Task: estimate the DFT (r2SCAN) result for Cu2NiTa (Pmmn).
Answer: magnitude of the Ni quadrupole coupling constant 10.4 MHz, Ni NQR frequency ν_NQR (highest line) 5.57 MHz, V_zz(Cu) 1.85 ×10²¹ V/m², EFG asymmetry (Cu) 0.27, magnitude of the Cu quadrupole coupling constant 9.82 MHz and Cu NQR frequency ν_NQR (highest line) 4.97 MHz

Q: What does r²SCAN+U+rVV10 give for MnSrCsBr5 (C2/c)?
A: The shortest Mn–Br distance is 2.51 Å, the shortest Sr–Br distance is 2.91 Å and the shortest Cs–Br distance is 3.45 Å.

Task: estimate the DFT (r2SCAN) result for Pd8SnAs2 (P-1).
Answer: average Bader volume per Pd atom 16.1 Å3, average Bader volume per Sn atom 16.5 Å3 and average Bader volume per As atom 14.5 Å3

Task: estimate the r²SCAN+rVV10 result for Tl4OIF (P21/m).
Answer: magnitude of the I quadrupole coupling constant 152 MHz, I NQR frequency ν_NQR (highest line) 45.1 MHz, V_zz(F) 2.45 ×10²¹ V/m² and EFG asymmetry (F) 0.49